First-principles data

Q: What does r2SCAN meta-GGA give for a random alloy of Gd0.5Y0.5AlO3 in Pnma?
A: The energy of formation is -3.61 eV per atom.

Q: What does r2SCAN meta-GGA give for a substitutionally disordered alloy of (Ga<sub>x</sub>Ag<sub>1−x</sub>)<sub>2</sub>O<sub>3</sub> (x = 0.625) in C2/m, No. 12 (remark: The cell didn't keep the structure that is given, since its atoms lie 0.31 Å (rms) from their sites and it was strained by 4%, so its values are those of a distorted form)?
A: The energy of formation is -1.18 eV per atom.

Q: What does r2SCAN meta-GGA give for a substitutionally disordered alloy of Cu<sub>2</sub>Hg<sub>0.75</sub>Fe<sub>0.25</sub>SiS<sub>4</sub> in Pmn2<sub>1</sub>, No. 31?
A: The energy of formation is -0.51 eV per atom.

Q: What does r2SCAN+rVV10 give for PbAcO2Br in I4mm?
A: The energy of formation is -2.50 eV per atom.

Task: estimate the r2SCAN meta-GGA result for F<sub>6</sub>HfMg in Fm-3m, No. 225.
Answer: energy of formation -4.00 eV per atom

Q: What does r2SCAN meta-GGA give for Cu5V2O10 in P21/c?
A: The energy of formation is -1.48 eV per atom.

Q: What does r2SCAN meta-GGA give for a substitutionally disordered alloy of Be<sub>x</sub>Mn<sub>1−x</sub>Se (x = 0.25) in F-43m, No. 216?
A: The energy of formation is -0.91 eV per atom.

Q: What does r2SCAN meta-GGA give for hexagonal barium monoaluminate in P6<sub>3</sub>, No. 173?
A: The energy of formation is -3.33 eV per atom.
As measured, BaAl2O4 (hexagonal, P63) has a formation enthalpy of -2324.2 kJ/mol (298 K).

Task: estimate the r2SCAN+rVV10 result for Ca<sub>2</sub>CuSi in R3m, No. 160.
Answer: energy of formation -0.38 eV per atom

Q: What does r2SCAN+U give for Sr2FeWO6 in P21/c?
A: The energy of formation is -2.68 eV per atom.

Task: estimate the r2SCAN meta-GGA result for Mn<sub>2</sub>NTi<sub>4</sub> in Fd-3m, No. 227.
Answer: energy of formation -0.66 eV per atom

Q: What does r2SCAN+rVV10 give for PdTe<sub>4</sub> in Pmna, No. 53?
A: The energy of formation is -0.14 eV per atom.

Q: What does r2SCAN meta-GGA give for a random alloy of Cr1.25V3.75Si3 in I4/mcm?
A: The energy of formation is -0.51 eV per atom.

Q: What does r2SCAN meta-GGA give for LuNi<sub>2</sub>O<sub>4</sub> in Fd-3m, No. 227?
A: The energy of formation is -1.96 eV per atom.

Task: estimate the r2SCAN meta-GGA result for MoPZr in P-62m, No. 189.
Answer: energy of formation -1.07 eV per atom

Task: estimate the r2SCAN meta-GGA result for a substitutionally disordered alloy of Zr(Zn<sub>1−x</sub>V<sub>x</sub>)<sub>2</sub> (x = 0.25) in Fd-3m, No. 227.
Answer: energy of formation -0.24 eV per atom

Task: estimate the r2SCAN+rVV10 result for AtFPb in P4/nmm, No. 129.
Answer: energy of formation -1.58 eV per atom

Q: What does r2SCAN meta-GGA give for a substitutionally disordered alloy of LaIn<sub>x</sub>Sc<sub>1−x</sub>O<sub>3</sub> (x = 0.25) in Pnma, No. 62?
A: The energy of formation is -3.57 eV per atom.

Task: estimate the r2SCAN+rVV10 result for mitrofanovite Pt<sub>3</sub>Te<sub>4</sub>.
Answer: energy of formation -0.41 eV per atom

Task: estimate the r2SCAN meta-GGA result for a substitutionally disordered alloy of Cu<sub>2</sub>MgSiSe<sub>1.5</sub>S<sub>2.5</sub> in Pmn2<sub>1</sub>, No. 31.
Answer: energy of formation -0.76 eV per atom

Q: What does r2SCAN meta-GGA give for a substitutionally disordered alloy of In<sub>x</sub>Sc<sub>1−x</sub>TaO<sub>4</sub> (x = 0.75) in P2/c, No. 13?
A: The energy of formation is -2.84 eV per atom.

Task: estimate the r2SCAN+rVV10 result for AgP<sub>2</sub>Se<sub>6</sub>V in P1, No. 1.
Answer: energy of formation -0.38 eV per atom

Task: estimate the r2SCAN+rVV10 result for Bi<sub>3</sub>Cl<sub>7</sub>Te in P3m1, No. 156.
Answer: energy of formation -1.04 eV per atom

Q: What does r2SCAN meta-GGA give for Sn<sub>4</sub>Y<sub>3</sub> in Cmcm, No. 63?
A: The energy of formation is -0.75 eV per atom.